{"compound": "gaseous CFBr3⁺", "system": "doublet, rearranged, cation of: tribromofluoromethane", "method": "ωB97X-D3(BJ)", "zero point energy (ZPE) [eV]": 0.262, "lowest harmonic wavenumber ν̃_min [cm^-1]": 140, "highest harmonic frequency ω_max [cm^-1]": 1224}
{"compound": "gaseous SiMe2(tBu)", "system": "name: (tert-butyl)dimethylsilicon", "method": "ωB97X-D3(BJ)", "zero point energy (ZPE) [eV]": 5.336}
{"compound": "gaseous RhH2Cl", "system": "name: chlorodihydridorhodium", "method": "ωB97X-D3(BJ)", "remark": "a species has a lower, rearranged form", "zero point energy (ZPE) [eV]": 0.434}
{"compound": "gaseous SeO2F2⁺", "system": "doublet, cation of: difluorodioxoselenium", "method": "ωB97X-D3(BJ)", "zero point energy (ZPE) [eV]": 0.305, "lowest harmonic wavenumber ν̃_min [cm^-1]": 209, "highest harmonic frequency ω_max [cm^-1]": 1119}
{"compound": "gaseous AsH(CF3)", "system": "name: hydrido(trifluoromethyl)arsenic", "method": "ωB97X-D3(BJ)", "zero point energy (ZPE) [eV]": 0.574, "lowest harmonic wavenumber ν̃_min [cm^-1]": 167, "highest harmonic frequency ω_max [cm^-1]": 2260}
{"compound": "gaseous SnH2(PH3)⁺", "system": "doublet, cation of: dihydrido(phosphine)tin", "method": "ωB97X-D3(BJ)", "zero point energy (ZPE) [eV]": 1.094, "lowest harmonic wavenumber ν̃_min [cm^-1]": 94, "highest harmonic frequency ω_max [cm^-1]": 2564}
{"compound": "gaseous Se(vinyl)2", "system": "name: divinylselenium", "method": "ωB97X-D3(BJ)", "zero point energy (ZPE) [eV]": 2.338}
{"compound": "gaseous TiMeCl2", "system": "name: dichloro(methyl)titanium", "method": "ωB97X-D3(BJ)", "zero point energy (ZPE) [eV]": 0.990, "highest harmonic frequency ω_max [cm^-1]": 3143}
{"compound": "gaseous OsBr2", "system": "name: osmium dibromide", "method": "ωB97X-D3(BJ)", "zero point energy (ZPE) [eV]": 0.040}
{"compound": "gaseous AgCl(C2H4)", "system": "name: chloro(ethylene)silver", "method": "ωB97X-D3(BJ)", "zero point energy (ZPE) [eV]": 1.493, "lowest harmonic wavenumber ν̃_min [cm^-1]": 71, "highest harmonic frequency ω_max [cm^-1]": 3267}
{"compound": "gaseous MgMe(NH2)⁻", "system": "doublet, anion of: amido(methyl)magnesium", "method": "ωB97X-D3(BJ)", "remark": "the ion is at best metastable", "zero point energy (ZPE) [eV]": 1.551, "lowest harmonic wavenumber ν̃_min [cm^-1]": 42, "highest harmonic frequency ω_max [cm^-1]": 3633}
{"compound": "gaseous Hf(NHMe)(OMe)3", "system": "name: trimethoxo(methylamido)hafnium", "method": "ωB97X-D3(BJ)", "zero point energy (ZPE) [eV]": 4.832}
{"compound": "gaseous AlClI⁻", "system": "singlet, anion of: chloroiodoaluminium", "method": "ωB97X-D3(BJ)", "zero point energy (ZPE) [eV]": 0.045}
{"compound": "gaseous CH2NMe2", "system": "name: dimethylaminomethyl radical", "method": "ωB97X-D3(BJ)", "zero point energy (ZPE) [eV]": 2.926}
{"compound": "gaseous IrOI", "system": "name: iodooxoiridium", "method": "ωB97X-D3(BJ)", "remark": "a ground state's spin is unsure", "zero point energy (ZPE) [eV]": 0.086}
{"compound": "gaseous O2CH⁺", "system": "singlet, rearranged, cation of: the neutral radical of the formato ligand", "method": "ωB97X-D3(BJ)", "zero point energy (ZPE) [eV]": 0.591}
{"compound": "gaseous AlH(NMe2)", "system": "name: (dimethylamido)hydridoaluminium", "method": "ωB97X-D3(BJ)", "zero point energy (ZPE) [eV]": 2.416}
{"compound": "gaseous SiMe2Et⁺", "system": "singlet, cation of: ethyldimethylsilicon", "method": "ωB97X-D3(BJ)", "zero point energy (ZPE) [eV]": 3.782}
{"compound": "gaseous AlH(AsH3)⁺", "system": "doublet, cation of: (arsine)hydridoaluminium", "method": "ωB97X-D3(BJ)", "zero point energy (ZPE) [eV]": 0.835, "lowest harmonic wavenumber ν̃_min [cm^-1]": 59, "highest harmonic frequency ω_max [cm^-1]": 2393}
{"compound": "gaseous GaMe3(NH3)", "system": "name: amminetrimethylgallium", "method": "ωB97X-D3(BJ)", "zero point energy (ZPE) [eV]": 3.951}
{"compound": "gaseous GaMe2F⁺", "system": "doublet, cation of: fluorodimethylgallium", "method": "ωB97X-D3(BJ)", "zero point energy (ZPE) [eV]": 1.961}
{"compound": "gaseous InMe2(vinyl)⁻", "system": "doublet, anion of: dimethyl(vinyl)indium", "method": "ωB97X-D3(BJ)", "zero point energy (ZPE) [eV]": 2.989}
{"compound": "gaseous Mg(NH2)(OtBu)⁺", "system": "doublet, rearranged, cation of: amido(tert-butoxo)magnesium", "method": "ωB97X-D3(BJ)", "zero point energy (ZPE) [eV]": 4.060}
{"compound": "gaseous SiF3(OCH2CF3)⁺", "system": "doublet, cation of: trifluoro(2,2,2-trifluoroethoxy)silane", "method": "ωB97X-D3(BJ)", "zero point energy (ZPE) [eV]": 1.534}